- Zr(NMe2)4 adsorbed on Ge(100)-(2×1), with one OH and one H on each dimer, and every OH on the same side of the row, coverage 0.78 × 10¹⁴ cm⁻², molecular state: r²SCAN+rVV10 (remark: not checked against measurements; at best metastable, as a reacted form is lower in r2SCAN+rVV10) adsorption energy (negative if bound) -1.35 eV
- Ti2CN (I41/amd), Pt migration by the interstitial mechanism, an ordered alloy: PBEsol on r²SCAN geometries (remark: not checked against measurements) migration barrier (along [100]) 1.38 eV, migration barrier (in all three dimensions) 1.56 eV, solution energy at the highest saddle (against bulk Pt) 10.60 eV, energy of the true interstitial above the lowest form, where it takes a host atom's site 1.02 eV, migration barrier as a true interstitial, never resting on a host atom's site 0.36 eV
- Ti at the Σ9 symmetric tilt GB in bcc W with boundary plane (114) and tilt axis [1-10], taking the place of tungsten atoms, 4.69 solute atoms per square nanometre: DFT-r2SCAN shortest Ti-W distance 2.72 Å, Bader charge of the Ti solute 1.39 e, expansion normal to the boundary, relative to the clean one 0.02 Å
- N_O point defect close to the interface of amorphous HfO2 on amorphous InGa3Zn2O8, at a depth of 2.3 Å in amorphous InGa3Zn2O8 from interface 1, with 2 Ga and 1 In nearest neighbors: DFT-r2SCAN (remark: one site in one model; the glass itself may hold the carrier; includes a wider rearrangement of the stack; not converged with the cell's size; the same calculation in HSE06 missed its lab check) transition level above valence band of amorphous InGa3Zn2O8 (+1/0) 1.21 eV, transition level above valence band of amorphous InGa3Zn2O8 (0/-1) 1.56 eV
- bulk GaSb (F-43m) in which 1.56% of the antimony sites are occupied by carbon (impurity density 2.7×10²⁰ cm⁻³), without spin-orbit coupling, r2SCAN+rVV10 cell size and shape kept as before doping, periodically spaced neutral dopants: DFT-r2SCAN (remark: not checked against measurements) shift on doping of the lowest level into which the conduction band edge splits -0.273 eV, spectral weight of the lowest level into which the conduction band edge splits 53 %, shift on doping of the second-lowest level into which the conduction band edge splits 0.141 eV, spectral weight of the second-lowest level into which the conduction band edge splits 38 %
- amorphous SiCN:H with a hydrogen content of 21 at.% (simulation cell Si46N32C26H28), reaction Si-H + HBr → Si-Br + H2 of one molecule with one Si-H bond, single representative bond, r = 1.5 Å, attacked Si: r(Si-H) = 1.50 Å, r(Si-C) = 1.82/1.84/1.88 Å, leaving H: bound to 1 Si: r²SCAN on r²SCAN+rVV10 geometries (remark: barely checked against measurements; the glass is a bond-switching model; other bonds change too; this glass's gap and easiest reactions may be those of defects; probably about 0.2 eV too low, to judge by coupled cluster on molecules) transition-state energy (relative to the free gas and the empty glass) 1.85 eV, activation barrier (from the molecule's lowest state beside the bond) 0.41 eV
- TaC (Fm-3m, #225), interstitial beryllium diffusion: DFT-r2SCAN Bader charge of Be (in the lowest state) 1.57 e, magnetic moment of Be (in the lowest state) 0 μB, relaxation volume (in the lowest state) 8.3 Å³, shortest Be-C distance (in the lowest state) 1.83 Å, shortest Be-Ta distance (in the lowest state) 2.22 Å
- MoSi2 (I4/mmm, #139), cadmium impurity atoms dissolved, rich limits from the elemental reference phases or the onset of spontaneous vacancy formation, neglecting secondary compound phases: PBEsol on r²SCAN geometries (remark: the same calculation in r2SCAN missed its lab check; may not be converged with the cell's size; this route is in doubt) equilibrium activation energy of diffusion by Si vacancies, from its most stable site (Mo-rich) 2.53 eV, equilibrium activation energy of diffusion by Si vacancies, from its most stable site (Si-rich) 3.44 eV
- (101) surface of α-cristobalite SiO2 with 4.9 Q³ silanols/nm², band of the antisymmetric B-Cl stretch of Cl bonded to B (mixed with the skeletal bend at B bonded to two Cl and O; one mode per cell) at the reacting site after the step O-SiMe3* + BCl3 → O-BCl2* + SiMe3Cl (earlier: SiMe3(NMe2) binds at O-H and loses NMe2 as HNMe2), simulation cell of 1.6 nm²: DFT-PBEsol (remark: not checked against measurements; the product may have lower forms; rough, from few k-points) infrared intensity (per cell, summed over both in-plane directions) 160 km/mol
- gaseous SnEt, name: ethyltin: binary-encounter-Bethe (BEB) theory on G0W0 levels//ωB97X-D3(BJ) (remark: this method missed its lab check) peak total electron-impact ionization cross section 11.5 Å²
- Rh(111) with no preadsorbed species, band of the antisymmetric Rh-O stretch of O bonded to C and three Rh (mixed with the skeletal bend at Rh bonded to O and 9 Rh; the lower in wavenumber of 2 such; one mode per cell) at the reacting site before the step OMe* + H* → MeOH (earlier: MeOH dissociates at a bond to H), simulation cell of 1.0 nm²: DFT-PBEsol mean length of the stretching bonds 2.127 Å
- Si40O70 model of amorphous SiOₓ with x = 1.75, reaction Si-Si + NH3 → Si-NH2 + H-Si of one molecule with one Si-Si bond, one typical bond, r = 2.32 Å, attacked Si with CN_O = 3 and CN_Si = 1, leaving Si with CN_O = 2 and CN_Si = 2, leaving-atom angles to the bond 106°/106°/117°: PBE0-D3(BJ) on r²SCAN+rVV10 geometries (remark: the same calculation in r2SCAN+rVV10 missed its lab check on reaction energies; the glass is a bond-switching model; other bonds change too) reaction energy (from the free gas and the empty glass, negative if favourable) 0.21 eV
- polar orthorhombic Hf0.5Zr0.5O2 (space group Pca2_1) with 6.25% of the cations replaced by Y and 6.25% by Ta, Hf14Zr14Y2Ta2O64 SQS (one configuration), (001) film strained biaxially by -2%, collective polarization reversal, o-t-o path: HSE06 on r²SCAN+rVV10 geometries (remark: not checked against measurements) switching barrier 49.5 meV per formula unit
- amorphous In-Zn mixed oxide with a molar In-to-Zn ratio of 1:1, O atom (bonded to 4 In; 1.70 Å from the defect) at interstitial H (charge +1; as a hydroxyl; nearest metals Zn at 2.2 Å, In at 2.6 Å, In at 2.7 Å, In at 2.7 Å and In at 2.9 Å): LAK on r²SCAN geometries (remark: such values missed their lab check; a learned potential made the glass; the sign means little, as η is near 1) quadrupole coupling C_Q of ¹⁷O 1.45 MHz
- monoclinic ZrO2 (P21/c), Ge on Zr's site next to N on O's site, charge +1, on the O site with 3 Zr at 2.05 to 2.16 Å: DFT-r2SCAN (remark: such values missed their lab check) initial-state O 1s binding-energy shift from the perfect crystal (one atom 3.1 Å from the defect's centre, the higher in value of 2 sorts there) 0.76 eV, initial-state O 1s binding-energy shift from the perfect crystal (one atom 3.3 Å from the defect's centre) -0.02 eV, initial-state O 1s binding-energy shift from the perfect crystal (one atom 3.5 Å from the defect's centre, the lower in value of 2 sorts there) 0.32 eV, initial-state O 1s binding-energy shift from the perfect crystal (one atom 3.5 Å from the defect's centre, the higher in value of 2 sorts there) 0.43 eV, initial-state O 1s binding-energy shift from the perfect crystal (one atom 3.6 Å from the defect's centre) 0.28 eV, initial-state O 1s binding-energy shift from the perfect crystal (one atom 5.2 Å from the defect's centre) 0.48 eV
- GaSb (F-43m, #216), [111] compression with full transverse and shear relaxation: DFT-r2SCAN (remark: not checked against measurements; in r2SCAN an instability sets in before the peak) ideal compressive strength (first peak of the true stress) 15.5 GPa, engineering compressive strain at the peak stress 18 %, ratio of the ideal strength to the Young's modulus 0.152
- perovskite (SrTiO3)_8 containing 4 substitutional Ba at Sr positions, one quasi-random cell, (110) film clamped to the lattice of SrRuO3, space group Ama2: r²SCAN+rVV10 (remark: not checked against measurements; functionals give different space groups; for one orientation of the dopants) effective coordination number of Ba 11.9, largest displacement of Ba from its ideal site 0.07 Å, mean bond length of Ti 1.951 Å, shortest bond of Ti 1.867 Å, effective coordination number of Ti 5.7, largest displacement of Ti from its ideal site 0.14 Å
- the reaction Mo(C6H6)(CO)3* → Mo(cyclo[CCHCHCHCHCH])(CO)3* + H* on Mo(110) precovered with 9.1 CO per nm², 1.75 nm² cell: RPBE//rev-vdW-DF2 (remark: the barrier may be too high, as the path starts above the reactants' lowest state; any barrier to entering the layer is left out) energy of the transition state relative to the gas-phase reactant 2.04 eV
- (0001) face of beta-Si3N4 carrying 6.0 NH2 sites and 6.0 NH sites per nm², band of the rock of CH3 bonded to N (the lower in wavenumber of 2 such; one mode per cell) at the reacting site after the step N-Hf(NH2)(NEtMe)2* + NH3 → N-Hf(NH2)2(NEtMe)* + HNEtMe (earlier: Hf(NEtMe)4 binds at N-H and loses NEtMe as HNEtMe, then NH3 replaces the grafted group's NEtMe with NH2, releasing HNEtMe), simulation cell of 1.5 nm²: rev-vdW-DF2 (remark: not checked against measurements; the product may have lower forms) infrared intensity (per cell, field normal to the surface) 0.2 km/mol
- InP, vacancy–magnesium complex (Vac_P–Mg_In), charge +1, spin 1/2, about C3v symmetry, nucleus: Mg with 3 P at 2.46 Å, part of the defect, 4.65 Å from the atom with the most spin: DFT-HSE06 (remark: this charge is never the stable one) quadrupole coupling eQVzz/h of ²⁵Mg 24.0 MHz, field-gradient asymmetry η 0.00, net spin on the atom (in its Voronoi cell) 0.053 electrons, net p spin on the atom (in its PAW sphere) 0.002 electrons
- O vacancy with 2 N in place of 2 O beside it near the interface of monoclinic HfO2(001) on amorphous SiO2, interface 1, 0.7 Å deep in the monoclinic HfO2: TASK (remark: one site in one model; involves a charge at which two N have bonded as N2 or its anion; the defect moves or rebonds away from this site; a nearby site is lower; a lower state of another sort isn't counted; the same calculation in HSE06 missed its lab check) transition level above valence band of monoclinic HfO2 (+5/+2) 0.94 eV
- Ge-for-Al substitution in the Mo(110)/a-Al2O3/Mo(110) stack (excess O: 6.2 nm⁻²), 2.4 Å from the electrode surface plane at interface 1, coordinated by 5 O, 8.9×10¹³ cm⁻²: DFT-HSE06 (remark: one site in one model; includes a wider rearrangement of the stack; only its sign was checked against measurements) shift of the electron barrier (positive if the effective work function rises) -0.13 eV
- Nb2N (P-31m, #162), substitutional bismuth on the niobium site (Bi_Nb): optB86b-vdW on r²SCAN geometries (remark: not checked against measurements) solution energy (against bulk Bi and bulk Nb) 4.69 eV
- MoC (P-6m2, #187), zirconium diffusion by exchange with a vacancy, substitutional on the Mo site, paired with a Mo vacancy, chemical potentials limited by the elemental phases or spontaneous vacancy formation, competing compounds neglected: PBEsol on r²SCAN geometries (remark: the same calculation in r2SCAN missed its lab check; diffusion in real samples may be far faster) activation energy of diffusion with equilibrium vacancies (Mo-rich) 8.94 eV, activation energy of diffusion with equilibrium vacancies (C-rich) 8.49 eV
- (111)-oriented SrZrO3/BaZrO3 perovskite superlattice, 1 and 1 cation planes in turn, stress-free, space group Pmn21, pseudocubic axes a ≤ b ≤ c: PBEsol on r²SCAN+rVV10 geometries (remark: not checked against measurements) mean Born effective charge of Sr along a 2.50 e, mean Born effective charge of Sr along b 2.55 e, mean Born effective charge of Sr along c 2.55 e, mean Born effective charge of Ba along a 2.63 e, mean Born effective charge of Ba along b 2.73 e, mean Born effective charge of Ba along c 2.73 e
- ZrSiO4 (I41/amd), P on Si's site next to interstitial H, in its lowest form at each charge: DD-r²SCAN (remark: not checked against measurements) relaxation volume (charge 0) 0.0 Å³, slope of the formation energy with tensile biaxial strain in the (001) plane (charge 0) 13 meV/%, slope of the formation energy with tensile strain under uniaxial stress along [100] (charge 0, minimum over orientations) -3 meV/%, slope of the formation energy with tensile strain under uniaxial stress along [100] (charge 0, maximum over orientations) 16 meV/%
- alpha-Al2O3 (R-3c, #167), oxygen–gallium complex (O_i–Ga_Al), charge +1, C1 symmetry, atom: the defect's O, with 1 O and 1 Al as neighbours: DFT-r2SCAN on-site force constant (stiffest axis, with all other atoms held) 39.8 eV/Å², on-site force constant (middle axis, with all other atoms held) 21.3 eV/Å², on-site force constant (softest axis, with all other atoms held) 8.06 eV/Å²
- the reaction Ru(acac)2(CO)2* → Ru(CH3C(O)CHC(CH2)O)(acac)(CO)2* + H* on Ru(10-15) precovered with 8.9 H per nm², 1.69 nm² cell, acac: acetylacetonate: harmonic transition-state theory on RPBE//rev-vdW-DF2 (remark: any barrier to entering the layer is left out; may be too fast, as any rise to the separated fragments isn't counted) log10 of the reaction probability per collision from the gas (300 °C, if the layer doesn't block it) -29.1
- SiH3NMe2 on the bare TiC(100) surface, coverage 0.82 × 10¹⁴ cm⁻², molecular state: r²SCAN+rVV10 (remark: this method missed its lab check; at best metastable, as a reacted form is lower in r2SCAN+rVV10) adsorption energy (negative if bound) -1.72 eV
- a-In–Ga–Zn–O with cation ratio In:Ga:Zn = 4:1:1, Zn atom (with a share of the trapped electrons; neighbours O at 1.93, 1.94 and 2.15 Å; nearest metal In at 2.64 Å; 1.76 Å from the defect) at an O vacancy with one H 3.6 Å away (charge -1; as H on metal; the missing O was bonded to 2 In, 1 Ga and 1 Zn; the metals nearest to the vacant site are Zn at 1.8 Å, In at 1.8 Å, Zn at 2.5 Å, In at 2.7 Å and In at 3.5 Å): DFT-r2SCAN (remark: such values missed their lab check; a learned potential made the glass; it may ionize in a larger cell; metals trap two of the electrons, and in HSE06 such forms are almost never as stable as charge +1) quadrupole coupling C_Q of ⁶⁷Zn 23.3 MHz, field-gradient asymmetry η 0.42
- monoclinic HfO2 (P21/c, #14), nitrogen–barium complex (N_O–Ba_Hf), charge +2, spin 1/2, on the O site with 3 Hf at a mean 2.08 Å, about C1 symmetry, nucleus: O with 1 N at 1.34 Å, 2 Hf at 2.11 to 2.53 Å and 1 Ba at 2.46 Å, 1.34 Å from the atom with the most spin: r²SCAN on HSE06 geometries quadrupole coupling eQVzz/h of ¹⁷O -12.5 MHz, net spin on the atom (in its Voronoi cell) 0.140 electrons
- saddle point of the gas-phase VCl4 + HN(CH3)2 → V(N(CH3)2)Cl3 + HCl protolysis step, along the doublet reaction coordinate: ωB97X-D3(BJ) V-Cl distance (breaking bond) 2.87 Å, V-Cl Mayer bond order (breaking bond) 0.35, H-N distance (breaking bond) 1.39 Å, H-N Mayer bond order (breaking bond) 0.26, V-N distance (forming bond) 1.88 Å, V-N Mayer bond order (forming bond) 0.94